First-principles data

At the LDA level, RbOH [Cmcm, #63] (shear strain of +4.5% between the [010] and [001] directions) shows a mean electron mass of 0.39 electron masses. At the LDA level, a sheet of WMoO6 shows a mean electron mass of 0.55 electron masses. At the PBE level, the tantalum oxide Ta2O5 [Pmm2, #25] shows a mean electron mass of 0.57 electron masses. At the PBE level, hexagonal Y2O2S [P-3m1] (+1% biaxial strain in the (11-20) plane) shows a mean electron mass of 0.68 electron masses. At the r2SCAN+rVV10 level, the lead bismuth selenide Pb7Bi4Se13 [C2/m, #12] (-0.5% [100] uniaxial strain) shows a mean electron mass of 0.16 electron masses. According to r2SCAN+D3(BJ), SnSiO4 [P21, #4] has a mean electron mass of 0.54 electron masses. At the PBE level, Zn2SeTe [Pm, #6] (under biaxial strain of -0.75% in the (001) plane) shows a mean electron mass of 0.10 electron masses. At the GFN1-xTB (tight binding) level, rocksalt AgCl [Fm-3m, #225] (shear strain of +4.5% between the [001] and [110] directions) shows a mean electron mass of 0.74 electron masses. As measured, unstrained AgCl (Fm-3m) has an electron mass of 0.43 m_e (polaron mass, cyclotron resonance). According to AM05, InAlO3 [R3] has a mean electron mass of 0.26 electron masses. According to PBEsol, the yttrium scandium gallium nitride Y2ScGaN4 [R-3m, #166] (-1.5% [1-100] uniaxial strain) (remark: doubtful) has a mean electron mass of 0.29 electron masses. At the PBEsol level, KLaBiTaO6 [P4mm] shows a mean electron mass of 0.45 electron masses. According to PBEsol, the scandium zinc gallium oxide ScZnGaO4 [R3m, #160] (cell parameters taken from ScZnInO4) has a mean electron mass of 0.23 electron masses. According to PBEsol, the sodium indium telluride NaInTe2 [I4/mcm, #140] has a mean electron mass of 0.21 electron masses. At the AM05 level, SiO2 [C2/c, #15] (under biaxial strain of +1.6% in the (010) plane) shows a mean electron mass of 0.58 electron masses. Experimentally, SiO2 (amorphous) has an electron mass of 0.5 m_e (film, tunnelling effective mass, thermally grown thin oxide, Fowler-Nordheim tunnelling). According to PBEsol, theta-Al2O3 (under biaxial strain of -2% in the (001) plane) has a mean electron mass of 0.39 electron masses. At the revPBE+D3 level, SnGeO4 [Pmn21, #31] (uniaxial [100] strain of +1.5%, laterally clamped) shows a mean electron mass of 0.15 electron masses. At the r2SCAN level, the scandium indium gallium nitride Sc2In2GaN5 [R3m, #160] (+3% [0001] uniaxial strain) shows a mean electron mass of 0.39 electron masses. At the PBEsol level, the potassium thallium iodide KTlI2 [P-3m1, #164] shows a mean electron mass of 0.34 electron masses. According to GFN1-xTB (tight binding), 8H-SiC has a mean electron mass of 0.53 electron masses. Measurements on SiC (phase not stated) find an electron mass of 0.6 m_e. At the TPSS level, BaMg2Bi2 [P-3m1] shows a mean electron mass of 0.05 electron masses. According to r2SCAN+D4, LiOH [P4/nmm] (+2% biaxial strain in the (001) plane, other dimensions held) has a mean electron mass of 0.66 electron masses. According to rSCAN, the titanium ruthenium telluride TiRuTe [F-43m, #216] (ε_biax = +4.5% in the (111) plane, all other strains zero) (remark: doubtful) has a mean electron mass of 0.72 electron masses. At the LDA level, Cd3H4O5 [P-3m1, #164] shows a mean electron mass of 0.25 electron masses. At the PBEsol level, the magnesium zinc oxide MgZn2O3 [C2/m, #12] (under biaxial strain of -1.5% in the (001) plane) shows a mean electron mass of 0.24 electron masses.